Calculated properties

When CsCdBiCl6 (space group P312) (on the lattice of TlCdBiCl6) is calculated with DFT (PBEsol) (remark: without LO-TO splitting), the top optical phonon is 260 cm⁻¹.

When NbMo2 (space group Cmme) is calculated with PET-OMat-S (machine-learned potential), the bulk modulus is 219 GPa.

We ran DFT (PBEsol) on CoTaO₃ (space group R-3) and found that its volume is 10.7 Å³ per atom.

When Ga5P2As2Sb (space group Imm2) (on the lattice of Al5P2As2Sb) is calculated with r2SCAN meta-GGA, the calculated band gap is 0.80 eV.

We ran r²SCAN+SOC on CoPt₂Ni (space group P4/mmm) and found that its density of states within about 0.2 eV of the Fermi level is 0.910 states/eV per atom, its largest spin moment on one atom is 2.183 μB and its largest orbital moment on one atom, in size is 0.086 μB.

We ran r²SCAN+D3(BJ)-ATM on LaRu₂GeP (space group I4mm) (+1% biaxial strain in the (001) plane) and found that its volume is 17.9 Å³ per atom.

When Li₂Ca₂Br₅Cl (space group P1) is calculated with HSE06 hybrid DFT, the calculated band gap is 5.99 eV.

When Mg3HgS4 (space group P-43m) is calculated with DFT-LDA, the mean electron mass is 0.20 electron masses.